Computed values

compound; system; theory; remark; result
the reaction Ti(N(CH3)2)(Cp)* → Ti(Cp)* + N(CH3)2* on Si/Ti-terminated C54-TiSi2(131) (axes a < b < c); -; r²SCAN+rVV10//rev-vdW-DF2; the same calculation in rev-vdW-DF2 missed its lab check; activation barrier from the adsorbed reactant 1.46 eV
the reaction BH2F* → BH2* + F* on Mo(111); -; optB88-vdW//rev-vdW-DF2; the same calculation in rev-vdW-DF2 missed its lab check; "activation barrier from the adsorbed reactant 0.09 eV; energy of the transition state relative to the gas-phase reactant -1.72 eV"
reaction Ru(Me-amd)2* → Ru(CH3NC(CH3)NCH2)(Me-amd)* + H* on Ru(10-11); Me-amd: N,N'-dimethylacetamidinate; optB88-vdW//rev-vdW-DF2; the same calculation in rev-vdW-DF2 missed its lab check; activation barrier from the adsorbed reactant 0.75 eV
CoSi₂(110), Co/Si-terminated: cyclo[CH(SiCl)CHCHCHCH]* → cyclo[CH(Si)CHCHCHCH]* + Cl*; -; r²SCAN+rVV10//rev-vdW-DF2; the same calculation in rev-vdW-DF2 missed its lab check; activation barrier from the adsorbed reactant 0.76 eV
the reaction AlH3Cl* → AlH2Cl* + H* on Al/Ir-terminated IrAl(110); -; rev-vdW-DF2; "this method missed its lab check; a bond is so stretched that an adsorbate may be little more than its pieces; the barrier may be too low, as DFT didn't follow the whole path"; activation barrier from the adsorbed reactant 0.22 eV
reaction Al(C2H5)2(EtCp)* → Al(C2H5)2* + (EtCp)* on Al/Co-terminated CoAl(110); -; optB88-vdW//rev-vdW-DF2; the same calculation in rev-vdW-DF2 missed its lab check; "activation barrier from the adsorbed reactant 0.54 eV; energy of the transition state relative to the gas-phase reactant -2.28 eV"
elementary step SiBr₂N(CH₃)₂* → SiBrN(CH₃)₂* + Br* on Si-terminated MoSi₂(101̄1) (hexagonal phase); -; rev-vdW-DF2; this method missed its lab check; activation barrier from the adsorbed reactant 0.15 eV
the reaction Rh(cyclo[C(CHCH3)CHCHCHCH])(chd)* → Rh(chd)* + cyclo[C(CHCH3)CHCHCHCH]* on Rh(211); chd: 1,3-cyclohexadiene; r²SCAN+rVV10//rev-vdW-DF2; "the same calculation in rev-vdW-DF2 missed its lab check; the slab's lower magnetic state isn't used"; activation barrier from the adsorbed reactant 0.31 eV
formation of Ta(CH₃OH)(CH₃O)₂N* from Ta(CH₃O)₃(NH)* on the N-terminated (101̄1) facet of ε-phase TaN; -; RPBE//rev-vdW-DF2; -; activation barrier from the adsorbed reactant 1.15 eV
CHCHCCHCHC* → CCHCHC* + C₂H₂* on W(110); -; RPBE//rev-vdW-DF2; -; activation barrier from the adsorbed reactant 0.40 eV
decomposition of surface-bound SiCl₄ to surface-bound SiCl₃ and chlorine adatom on Cu(111); -; RPBE//rev-vdW-DF2; the reactant is unbound in this method, so this means little; activation barrier from the adsorbed reactant 1.31 eV
decomposition step of surface-bound cyclic C(CH₃)CH₂CH₂CH₂CH to cyclic C(CH₃)CH₂CH₂CHCH plus adsorbed H on Ir(211); -; rev-vdW-DF2; this method missed its lab check; "activation barrier from the adsorbed reactant 0.26 eV; energy of the transition state relative to the gas-phase reactant -1.98 eV"
CH₃C(CH₂)NH₂(a) → CH₃C(CH₂)NH(a) + H(a) on NiSi(111)-Ni/Si; -; rev-vdW-DF2; this method missed its lab check; "activation barrier from the adsorbed reactant 1.23 eV; energy of the transition state relative to the gas-phase reactant -1.08 eV"
C₂H₅* → CH₃* + CH₂* on Ni-terminated δ-Ni₂Si(100) (b < a < c); -; r²SCAN+rVV10//rev-vdW-DF2; the same calculation in rev-vdW-DF2 missed its lab check; activation barrier from the adsorbed reactant 1.02 eV